DFT results

- a shorted capacitor of wurtzite Al0.67Sc0.33N (0001) between Ti-ended TiN(111) electrodes, 8 cation planes thick, ordered alloy with zigzag chains of the rarer cation, at -1% biaxial strain, rock-salt TiN strained to fit the film, abrupt single-domain model, planes counted from the interface that the polarization points away from: r²SCAN+rVV10 (remark: not checked against measurements; the electrode is strained by up to 6.5%) out-of-plane polar cation-anion offset in cation plane 1 0.66 Å, out-of-plane polar cation-anion offset in cation plane 2 0.55 Å, out-of-plane polar cation-anion offset in cation plane 3 0.56 Å, out-of-plane polar cation-anion offset in cation plane 4 0.57 Å, out-of-plane polar cation-anion offset in cation plane 5 0.57 Å, out-of-plane polar cation-anion offset in cation plane 6 0.57 Å
- a shorted capacitor of wurtzite Al0.67Sc0.33N (0001) between RuO2-ended SrRuO3(001) electrodes, 8 cation planes thick, ordered alloy with zigzag chains of the rarer cation, cubic perovskite SrRuO3 strained to fit the film, single domain, planes counted from the interface that the polarization points away from: r²SCAN+rVV10 (remark: not checked against measurements; the electrode is strained by up to 6.2%; an electrode reconstructed; an interface reacted) out-of-plane polar cation-anion offset in cation plane 1 0.78 Å, out-of-plane polar cation-anion offset in cation plane 2 0.45 Å, out-of-plane polar cation-anion offset in cation plane 3 0.44 Å, out-of-plane polar cation-anion offset in cation plane 4 0.44 Å, out-of-plane polar cation-anion offset in cation plane 5 0.45 Å, out-of-plane polar cation-anion offset in cation plane 6 0.45 Å